Relaxed structures from a DFT study of interstitial H near the interface of Al2O3 on Ge(001)

They can include metastable forms and reference structures, such as a clean host or a free molecule. Learned potentials proposed many of the starting structures, and made any amorphous part.

A periodic cell (Al52Ge96H5O90, charge +1), relaxed in r2SCAN:
243
Lattice="11.3521 0 0 0 11.3521 0 0.9681 0.4424 29.8057" pbc="T T T"
O 8.548 8.73 0.068
Ge 5.033 10.577 0.426
Ge 2.062 1.958 0.521
Ge 4.401 4.23 0.491
Ge 7.487 1.425 0.679
Ge 10.6 4.881 0.737
Ge 1.085 6.542 0.803
Ge 7.474 7.443 0.838
Ge 9.891 9.704 0.88
Ge 3.364 0.324 1.893
Ge 5.985 2.934 1.919
Ge 0.303 3.038 1.924
Ge 3.084 5.746 1.96
Ge 5.845 8.805 1.98
Ge 8.86 5.856 2.113
Ge 0.253 8.47 2.078
Ge 8.782 0.069 2.185
Ge 1.764 10.127 3.225
Ge 4.476 7.262 3.337
Ge 10.289 1.558 3.392
Ge 7.346 4.412 3.376
Ge 4.644 1.6 3.506
Ge 1.767 4.312 3.47
Ge 7.345 10.009 3.545
Ge 10.2 7.235 3.633
Ge 0.369 0.142 4.782
Ge 8.806 2.979 4.791
Ge 5.941 5.86 4.786
Ge 3.093 8.689 4.771
Ge 5.99 0.135 4.917
Ge 3.17 2.952 4.911
Ge 0.325 5.75 4.883
Ge 8.78 8.655 4.979
Ge 1.739 1.528 6.292
Ge 7.422 1.57 6.285
Ge 4.566 4.435 6.264
Ge 10.221 4.365 6.265
Ge 7.351 7.207 6.31
Ge 1.709 7.25 6.251
Ge 4.525 10.06 6.254
Ge 10.259 10.115 6.261
Ge 8.844 0.162 7.704
Ge 0.286 2.957 7.68
Ge 5.982 3 7.678
Ge 3.14 5.839 7.68
Ge 8.809 5.789 7.685
Ge 0.282 8.656 7.677
Ge 5.941 8.658 7.689
Ge 3.145 11.464 7.703
Ge 4.563 1.559 9.107
Ge 10.245 1.569 9.136
Ge 1.707 4.4 9.095
Ge 7.411 4.382 9.111
Ge 4.545 7.247 9.113
Ge 10.212 7.229 9.113
Ge 1.707 10.062 9.093
Ge 7.387 10.076 9.101
Ge 6.003 0.167 10.541
Ge 3.092 2.941 10.523
Ge 8.81 2.972 10.543
Ge 5.997 5.83 10.484
Ge 11.651 5.822 10.539
Ge 3.101 8.646 10.505
Ge 8.789 8.648 10.538
Ge 11.676 11.495 10.51
Ge 4.553 4.408 11.833
Ge 4.502 10.088 11.88
Ge 10.231 10.114 11.894
Ge 1.681 1.526 12.02
Ge 7.435 1.562 12.007
Ge 10.254 4.363 11.954
Ge 7.367 7.213 11.978
Ge 1.697 7.278 11.977
Ge 5.932 3.039 13.295
Ge 3.161 5.79 13.275
Ge 5.881 8.687 13.299
Ge 8.856 5.788 13.366
Ge 11.62 8.76 13.365
Ge 3.124 11.424 13.416
Ge 8.945 11.518 13.409
Ge 11.554 2.892 13.458
Ge 7.367 10.087 14.613
Ge 4.645 1.497 14.714
Ge 1.786 4.34 14.673
Ge 10.244 7.301 14.748
Ge 7.447 4.311 14.769
Ge 4.5 7.218 14.753
Ge 1.627 10.121 14.958
Ge 10.095 1.662 15.112
Ge 6.43 0.485 15.972
Ge 11.789 5.874 15.961
Ge 6.251 6.031 15.981
Ge 8.567 8.56 16.038
Ge 3.124 2.815 16.086
Ge 2.771 8.286 16.181
Ge 7.878 2.472 16.374
Ge 11.859 0.482 16.506
O 7.47 7.202 16.686
O 1.775 1.87 17.029
H 10.965 5.155 17.028
O 1.614 6.958 16.983
O 6.338 3.165 17.39
O 9.071 9.494 17.406
H 5.908 11.503 17.358
O 3.573 3.525 17.656
O 5.713 5.858 17.715
O 3.387 9.024 17.662
O 8.627 2.281 18.059
O 6.427 9.127 18.126
O 11.525 11.226 18.098
Al 5.167 4.234 18.404
Al 1.751 2.978 18.537
Al 6.594 7.323 18.484
H 1.922 8.921 18.507
O 1.477 4.838 18.718
Al 4.773 9.171 18.689
Al 1.162 6.763 18.83
O 1.059 8.626 18.884
Al 6.979 2.424 18.979
O 11.342 2.865 18.97
Al 8.282 9.359 18.986
O 5.696 1.299 19.231
O 10.821 6.252 19.384
O 8.098 7.56 19.384
Al 11.432 10.058 19.403
Al 9.792 2.131 19.504
O 5.089 7.696 19.61
O 6.501 3.96 19.748
Al 11.181 4.489 19.914
O 4.254 4.839 19.859
O 9.971 9.169 19.873
O 4.438 10.367 19.953
O 7.63 10.635 20.044
O 2.482 2.895 20.173
Al 2.551 4.816 20.182
Al 5.978 11.33 20.23
O 2.269 6.694 20.306
Al 9.739 7.419 20.32
O 8.047 1.864 20.353
O 10.218 0.577 20.545
O 9.705 3.721 20.583
O 1.319 10.708 20.697
Al 5.52 4.454 21.14
Al 3.062 10.469 21.108
O 1.002 4.787 21.273
Al 4.841 7.763 21.335
Al 8.461 11.646 21.381
Al 8.382 3.134 21.583
Al 11.578 0.451 21.689
O 5.558 6.158 21.747
O 11.106 7.411 21.721
Al 1.241 6.506 21.76
O 8.754 6.904 21.798
Al 2.707 2.375 21.865
O 3.441 0.622 22.034
O 3.543 8.927 21.991
O 6.281 11.541 21.999
O 4.553 3.276 22.067
O 6.333 8.477 22.123
O 0.948 1.892 22.325
O 7.265 4.275 22.329
Al 7.09 6.853 22.313
O 8.825 1.684 22.557
O 8.491 10.326 22.7
Al 4.911 0.586 23.073
Al 9.994 7.092 23.055
Al 6.788 9.844 23.174
O 11.271 10.878 23.173
O 1.828 6.531 23.361
O 2.579 3.213 23.501
Al 4.295 3.434 23.828
Al 3.833 9.038 23.791
O 5.109 10.335 23.827
O 7.414 6.42 23.983
Al 9.768 10.237 23.995
Al 0.898 2.683 24.055
Al 7.127 4.552 24.116
O 10.432 5.778 24.181
O 9.978 8.44 24.177
O 4.847 1.806 24.324
Al 8.885 1.831 24.28
O 10.315 2.886 24.419
O 4.456 7.574 24.378
O 5.317 4.753 24.522
O 7.387 2.749 24.564
Al 0.862 5.908 24.606
O 2.585 10.004 24.64
Al 1.046 10.913 24.583
O 7.142 9.094 24.863
O 9.036 11.563 24.992
O 1.326 1.228 25.064
O 0.887 4.243 25.162
Al 9.984 4.406 25.375
Al 4.926 6.321 25.444
Al 7.67 7.444 25.406
O 11.21 10.046 25.581
O 8.195 4.696 25.662
Al 10.747 8.228 25.928
O 12.101 6.994 26.009
Al 5.202 1.454 26.073
O 6.601 11.703 26.189
Al 7.341 3.229 26.337
Al 6.45 9.949 26.321
O 9.085 7.601 26.422
Al 3.256 10.146 26.383
O 3.738 0.573 26.462
O 6.359 6.861 26.482
O 2.782 3.102 26.658
O 3.779 5.874 26.71
Al 8.423 11.66 26.741
Al 2.142 1.443 26.781
O 5.697 2.962 26.82
O 8.544 2.127 26.904
Al 0.922 3.843 26.945
O 10.468 4.055 27.037
O 2.769 8.505 26.958
O 4.89 9.585 26.954
Al 2.159 6.834 27.245
O 1.704 10.963 27.224
O 7.96 9.931 27.333
O 11.954 2.173 27.49
Al 11.283 10.542 27.451
Al 3.457 4.359 27.628
O 10.012 11.723 27.579
O 10.764 8.859 27.652
Al 10.163 2.267 27.769
O 1.769 5.104 27.846
Al 9.028 8.632 27.969
Al 6.413 6.807 28.295
Al 3.892 8.597 28.441
O 6.241 5.171 28.877
O 8.023 7.433 28.907
H 5.555 10.531 28.88
O 2.621 1.355 28.978
O 2.564 7.312 28.961
Al 2.146 11.033 29.002
O 5.269 7.787 29.069
H 10.984 5.046 29.172
O 11.785 10.774 29.306
O 9.62 2.595 29.426
O 3.95 3.777 29.367
O 3.313 9.913 29.448
O 7.334 0.744 29.654

A periodic cell (Al52Ge96H5O90, charge -1), relaxed in r2SCAN:
243
Lattice="11.3521 0 0 0 11.3521 0 0.9681 0.4424 29.8057" pbc="T T T"
O 8.531 8.755 0.081
Ge 5.032 10.59 0.425
Ge 2.069 1.962 0.524
Ge 4.405 4.237 0.494
Ge 7.486 1.434 0.695
Ge 10.603 4.899 0.742
Ge 1.088 6.556 0.827
Ge 7.47 7.456 0.847
Ge 9.886 9.718 0.886
Ge 3.367 0.337 1.894
Ge 0.306 3.047 1.915
Ge 5.988 2.951 1.925
Ge 3.09 5.755 1.968
Ge 5.843 8.82 1.978
Ge 8.859 5.871 2.11
Ge 0.252 8.49 2.084
Ge 8.786 0.081 2.196
Ge 1.768 10.151 3.222
Ge 4.483 7.282 3.336
Ge 10.296 1.578 3.391
Ge 7.349 4.433 3.375
Ge 4.645 1.616 3.505
Ge 1.766 4.321 3.469
Ge 7.345 10.02 3.546
Ge 10.195 7.249 3.629
Ge 0.38 0.166 4.781
Ge 8.815 3.003 4.783
Ge 5.95 5.884 4.784
Ge 3.102 8.717 4.757
Ge 5.995 0.155 4.912
Ge 3.174 2.97 4.911
Ge 0.323 5.769 4.874
Ge 8.784 8.672 4.98
Ge 1.711 7.283 6.215
Ge 10.27 10.136 6.249
Ge 1.746 1.55 6.299
Ge 7.429 1.596 6.265
Ge 10.225 4.386 6.266
Ge 4.569 4.463 6.252
Ge 7.359 7.227 6.316
Ge 4.531 10.087 6.252
Ge 3.125 5.873 7.641
Ge 3.159 0.143 7.711
Ge 8.854 0.191 7.676
Ge 0.295 2.986 7.685
Ge 5.991 3.026 7.656
Ge 8.823 5.815 7.693
Ge 0.308 8.683 7.653
Ge 5.95 8.688 7.686
Ge 4.581 1.608 9.104
Ge 10.247 1.583 9.121
Ge 1.717 4.448 9.084
Ge 7.408 4.401 9.102
Ge 4.514 7.278 9.072
Ge 10.262 7.255 9.092
Ge 1.717 10.086 9.091
Ge 7.413 10.114 9.08
Ge 5.943 5.847 10.422
Ge 6.026 0.205 10.519
Ge 11.684 0.171 10.503
Ge 3.109 3.007 10.511
Ge 8.82 2.987 10.53
Ge 3.111 8.676 10.508
Ge 8.844 8.688 10.484
Ge 11.681 5.858 10.554
Ge 7.35 7.257 11.804
Ge 10.26 4.379 11.937
Ge 4.534 4.475 11.871
Ge 4.532 10.138 11.855
Ge 10.275 10.123 11.906
Ge 1.698 1.585 11.976
Ge 7.448 1.589 12.013
Ge 1.731 7.308 12.009
Ge 8.725 5.803 13.191
Ge 5.971 8.715 13.192
Ge 5.937 3.08 13.294
Ge 3.222 5.9 13.378
Ge 11.681 8.799 13.411
Ge 3.126 11.485 13.355
Ge 8.976 11.536 13.409
Ge 11.606 2.935 13.461
Ge 10.106 7.274 14.52
Ge 7.387 10.106 14.589
Ge 4.633 1.541 14.693
Ge 1.756 4.442 14.725
Ge 7.46 4.337 14.761
Ge 4.612 7.444 14.763
Ge 1.868 10.088 14.966
Ge 10.186 1.613 15.128
Ge 11.274 5.637 15.802
Ge 6.437 0.516 15.931
Ge 6.284 6.103 15.933
Ge 8.592 8.551 15.993
Ge 3.084 2.847 16.079
Ge 7.992 2.449 16.336
Ge 2.766 8.15 16.279
Ge 0.659 0.387 16.496
H 10.384 4.573 16.485
O 7.52 7.215 16.701
O 11.668 6.875 16.985
O 1.77 1.913 17.081
H 5.922 11.491 17.308
O 6.396 3.134 17.378
O 9.105 9.467 17.377
O 3.579 3.548 17.654
O 5.766 5.847 17.678
O 3.375 9.066 17.756
O 8.716 2.29 18.067
O 11.721 10.989 18.054
O 6.461 9.126 18.171
Al 5.253 4.221 18.361
Al 6.599 7.311 18.508
Al 1.835 3.11 18.562
Al 0.726 6.602 18.593
H 2.13 8.549 18.652
Al 4.794 9.159 18.722
O 1.634 5.062 18.828
Al 7.05 2.394 18.954
O 11.416 2.995 19.048
Al 8.317 9.331 18.951
O 1.262 8.285 19.103
O 5.775 1.264 19.23
O 8.107 7.556 19.424
Al 11.624 9.837 19.363
Al 9.856 2.156 19.539
O 10.656 6.093 19.537
O 5.092 7.655 19.602
O 6.622 3.93 19.745
O 4.375 4.774 19.816
O 10.083 9.085 19.826
O 4.487 10.373 19.976
O 7.707 10.598 20.053
O 2.506 2.992 20.218
Al 11.194 4.468 20.153
Al 6.04 11.286 20.225
O 8.097 1.823 20.347
Al 2.711 4.915 20.306
Al 9.711 7.393 20.377
O 10.265 0.608 20.557
O 1.364 10.644 20.684
O 9.767 3.634 20.755
Al 5.616 4.404 21.127
O 2.936 6.575 21.064
Al 3.116 10.465 21.112
O 1.093 4.904 21.344
Al 4.53 7.469 21.273
Al 8.537 11.609 21.36
Al 8.363 3.051 21.616
Al 11.627 0.404 21.663
O 5.638 6.092 21.734
O 11.201 7.369 21.772
Al 2.732 2.384 21.869
O 8.769 6.961 21.875
O 3.454 0.638 22.032
Al 1.412 6.559 21.974
O 3.507 8.967 22.019
O 6.289 11.505 22.006
O 4.561 3.28 22.065
O 6.238 8.483 22.14
O 0.971 1.865 22.32
Al 7.056 6.948 22.318
O 7.253 4.174 22.359
O 8.797 1.612 22.587
O 8.512 10.287 22.692
Al 4.923 0.585 23.069
Al 10.056 7.086 23.087
Al 6.768 9.838 23.132
O 11.283 10.857 23.168
O 2.578 3.219 23.508
O 1.776 6.639 23.627
Al 4.298 3.44 23.819
Al 3.863 9.045 23.773
O 5.118 10.359 23.874
O 7.385 6.408 23.983
Al 9.768 10.222 23.993
Al 0.903 2.663 24.057
Al 7.114 4.551 24.116
O 10.401 5.761 24.248
O 10.011 8.432 24.209
O 4.843 1.812 24.321
Al 8.869 1.801 24.296
O 10.298 2.862 24.43
O 4.455 7.58 24.401
O 5.307 4.745 24.541
O 7.382 2.73 24.595
O 2.596 9.994 24.65
Al 1.057 10.888 24.577
Al 12.147 5.891 24.752
O 7.147 9.092 24.857
O 9.034 11.538 25.014
O 1.325 1.209 25.066
O 0.874 4.203 25.197
Al 9.948 4.367 25.401
Al 7.656 7.44 25.398
Al 4.915 6.319 25.451
O 11.227 10.046 25.603
O 8.17 4.684 25.685
Al 10.731 8.234 25.967
Al 5.188 1.45 26.065
O 12.028 6.957 26.159
O 6.59 11.707 26.194
Al 6.434 9.95 26.293
Al 7.317 3.217 26.352
O 9.058 7.616 26.436
Al 3.254 10.124 26.377
O 3.735 0.557 26.461
O 6.351 6.859 26.489
O 2.775 3.076 26.669
O 3.778 5.859 26.727
Al 2.139 1.419 26.779
O 5.669 2.957 26.835
Al 8.404 11.654 26.758
O 8.521 2.122 26.938
Al 0.921 3.812 26.975
O 2.766 8.486 26.971
O 4.888 9.577 26.964
O 10.46 4.027 27.059
O 1.709 10.95 27.238
Al 2.157 6.814 27.285
O 7.928 9.939 27.344
O 11.948 2.141 27.505
Al 11.281 10.553 27.459
Al 3.474 4.331 27.625
O 9.996 11.719 27.596
O 10.731 8.885 27.677
Al 10.152 2.253 27.787
O 1.783 5.068 27.873
Al 8.999 8.65 27.976
Al 6.414 6.808 28.296
Al 3.895 8.594 28.443
O 6.253 5.172 28.88
O 8.016 7.442 28.919
H 5.551 10.55 28.878
O 2.632 1.349 28.988
O 2.57 7.306 28.982
Al 2.152 11.029 29.011
O 5.268 7.781 29.078
H 10.991 5.083 29.171
O 11.786 10.787 29.314
O 9.629 2.595 29.445
O 3.967 3.771 29.367
O 3.314 9.904 29.458
O 7.335 0.759 29.658

A periodic cell (Al52Ge96H5O90, charge +1), relaxed in r2SCAN:
243
Lattice="11.3521 0 0 0 11.3521 0 0.9681 0.4424 29.8057" pbc="T T T"
O 8.523 8.742 0.072
Ge 5.018 10.575 0.418
Ge 2.055 1.959 0.517
Ge 4.393 4.233 0.484
Ge 7.469 1.424 0.683
Ge 10.588 4.882 0.734
Ge 1.072 6.542 0.815
Ge 7.458 7.443 0.835
Ge 9.874 9.708 0.878
Ge 3.352 0.322 1.887
Ge 5.971 2.937 1.916
Ge 0.292 3.036 1.915
Ge 3.074 5.742 1.96
Ge 5.827 8.803 1.974
Ge 8.845 5.856 2.105
Ge 0.236 8.473 2.076
Ge 8.767 0.069 2.185
Ge 1.752 10.127 3.217
Ge 4.464 7.261 3.333
Ge 10.278 1.558 3.386
Ge 7.334 4.412 3.369
Ge 4.63 1.6 3.498
Ge 1.755 4.307 3.464
Ge 7.33 10.006 3.538
Ge 10.184 7.233 3.625
Ge 0.358 0.14 4.774
Ge 8.795 2.979 4.781
Ge 5.93 5.859 4.779
Ge 3.079 8.689 4.761
Ge 5.977 0.135 4.907
Ge 3.157 2.948 4.904
Ge 0.311 5.749 4.87
Ge 8.766 8.652 4.972
Ge 1.692 7.249 6.235
Ge 4.513 10.059 6.241
Ge 10.248 10.111 6.25
Ge 1.728 1.524 6.285
Ge 7.41 1.569 6.271
Ge 4.554 4.432 6.253
Ge 10.211 4.365 6.254
Ge 7.339 7.205 6.303
Ge 8.835 0.161 7.686
Ge 0.275 2.956 7.667
Ge 5.97 2.996 7.667
Ge 3.123 5.839 7.659
Ge 8.799 5.786 7.674
Ge 0.269 8.649 7.666
Ge 5.93 8.659 7.676
Ge 3.135 11.458 7.693
Ge 4.555 1.552 9.096
Ge 10.232 1.567 9.117
Ge 1.698 4.399 9.078
Ge 7.401 4.379 9.097
Ge 4.525 7.246 9.087
Ge 10.2 7.222 9.106
Ge 1.694 10.056 9.079
Ge 7.38 10.078 9.082
Ge 6.004 0.165 10.53
Ge 3.084 2.942 10.501
Ge 8.798 2.963 10.529
Ge 5.974 5.829 10.45
Ge 11.64 5.808 10.53
Ge 3.091 8.643 10.489
Ge 8.775 8.649 10.52
Ge 11.664 11.495 10.489
Ge 4.552 4.399 11.81
Ge 10.243 4.341 11.946
Ge 7.332 7.216 11.938
Ge 4.505 10.081 11.856
Ge 10.217 10.121 11.873
Ge 1.674 1.526 11.992
Ge 7.429 1.563 12.008
Ge 1.69 7.267 11.958
Ge 3.162 5.775 13.248
Ge 5.93 3.05 13.294
Ge 8.805 5.777 13.3
Ge 5.858 8.673 13.292
Ge 11.617 8.768 13.326
Ge 3.139 11.443 13.367
Ge 8.936 11.51 13.413
Ge 11.538 2.852 13.463
Ge 1.79 4.307 14.637
Ge 10.163 7.318 14.642
Ge 7.333 10.096 14.602
Ge 4.646 1.501 14.705
Ge 4.472 7.202 14.744
Ge 7.448 4.32 14.77
Ge 1.649 10.152 14.879
Ge 10.113 1.599 15.166
Ge 11.732 5.896 15.778
Ge 6.431 0.503 15.977
Ge 6.255 6.054 15.982
Ge 8.549 8.581 16.012
Ge 3.108 2.789 16.097
Ge 2.781 8.373 16.133
Ge 7.927 2.473 16.375
Ge 0.575 0.371 16.56
O 7.467 7.233 16.681
O 1.429 7.104 16.799
H 11.016 5.243 16.983
O 1.774 1.867 17.082
O 6.368 3.165 17.386
O 9.126 9.489 17.367
H 5.896 11.52 17.357
O 3.536 9.102 17.505
O 3.567 3.536 17.66
O 5.75 5.871 17.719
O 8.689 2.331 18.073
O 11.819 10.862 18.064
O 6.483 9.169 18.162
Al 5.226 4.244 18.395
Al 1.817 3.064 18.538
Al 0.902 6.698 18.5
Al 6.611 7.365 18.506
Al 4.798 9.203 18.657
O 1.633 5.055 18.763
Al 7.034 2.435 18.982
O 11.396 3.015 18.984
Al 8.38 9.376 18.97
O 5.773 1.288 19.226
O 10.713 6.175 19.332
O 1.343 8.179 19.296
O 8.135 7.591 19.387
Al 11.769 9.701 19.399
Al 9.84 2.201 19.546
O 5.081 7.719 19.588
O 6.559 3.971 19.739
O 4.332 4.843 19.839
O 10.119 9.111 19.811
O 4.477 10.398 19.925
Al 11.193 4.543 20.011
O 7.73 10.65 20.038
O 2.489 2.983 20.195
Al 2.665 4.864 20.242
H 2.479 7.44 20.215
Al 6.048 11.301 20.207
Al 9.755 7.407 20.324
O 8.092 1.902 20.363
O 10.255 0.681 20.558
O 9.773 3.731 20.701
O 1.384 10.657 20.704
O 2.84 6.786 20.904
Al 5.595 4.45 21.148
Al 3.131 10.51 21.097
O 1.107 4.95 21.245
Al 4.703 7.668 21.317
Al 8.535 11.665 21.368
Al 11.62 0.42 21.649
Al 8.404 3.123 21.631
O 5.6 6.15 21.735
O 8.758 6.944 21.806
O 11.14 7.342 21.751
Al 2.724 2.394 21.873
O 3.478 0.672 22.015
Al 1.33 6.565 21.951
O 3.564 9.021 22.017
O 6.295 11.522 21.985
O 4.542 3.324 22.064
O 6.268 8.499 22.108
O 0.974 1.879 22.31
O 7.255 4.244 22.338
Al 7.076 6.93 22.307
O 8.808 1.668 22.589
O 8.514 10.32 22.679
Al 4.94 0.616 23.063
Al 9.988 7.079 23.078
Al 6.786 9.865 23.134
O 11.282 10.873 23.155
O 2.564 3.246 23.499
O 1.825 6.56 23.557
Al 4.284 3.466 23.827
Al 3.871 9.09 23.794
O 5.136 10.387 23.861
O 7.425 6.434 23.967
Al 9.773 10.238 23.986
Al 0.894 2.675 24.063
Al 7.115 4.572 24.118
O 10.409 5.766 24.218
O 9.996 8.439 24.181
O 4.838 1.837 24.315
Al 8.867 1.825 24.308
O 10.3 2.881 24.427
O 4.463 7.601 24.363
O 5.307 4.779 24.523
O 7.374 2.762 24.572
O 2.593 10.016 24.647
Al 1.049 10.91 24.573
Al 0.808 5.897 24.721
O 7.143 9.105 24.839
O 9.026 11.551 24.999
O 1.322 1.226 25.064
O 0.867 4.219 25.195
Al 9.953 4.387 25.401
Al 4.901 6.346 25.441
Al 7.654 7.46 25.397
O 11.211 10.056 25.581
O 8.171 4.706 25.677
Al 10.726 8.246 25.948
Al 5.183 1.465 26.065
O 12.043 6.985 26.105
O 6.586 11.721 26.184
Al 7.315 3.237 26.342
Al 6.43 9.964 26.287
O 9.061 7.622 26.423
Al 3.244 10.146 26.386
O 3.728 0.575 26.46
O 6.342 6.876 26.473
O 2.769 3.096 26.667
O 3.762 5.878 26.708
Al 8.401 11.661 26.744
Al 2.134 1.437 26.787
O 5.668 2.975 26.822
O 8.53 2.134 26.892
O 4.88 9.587 26.944
Al 0.913 3.829 26.975
O 2.758 8.502 26.966
O 10.454 4.048 27.06
O 1.696 10.962 27.231
Al 2.145 6.832 27.273
O 7.927 9.942 27.327
O 11.939 2.157 27.5
Al 11.27 10.561 27.452
Al 3.462 4.353 27.623
O 9.987 11.729 27.588
O 10.73 8.89 27.661
Al 10.144 2.264 27.777
O 1.771 5.092 27.866
Al 8.997 8.652 27.969
Al 6.4 6.814 28.286
Al 3.881 8.601 28.444
O 6.226 5.176 28.865
O 8.007 7.44 28.904
H 5.545 10.531 28.87
O 2.616 1.355 28.976
O 2.554 7.317 28.976
Al 2.135 11.034 29.007
O 5.257 7.788 29.069
H 10.972 5.054 29.168
O 11.772 10.787 29.31
O 9.598 2.598 29.43
O 3.949 3.773 29.366
O 3.304 9.916 29.452
O 7.318 0.746 29.652
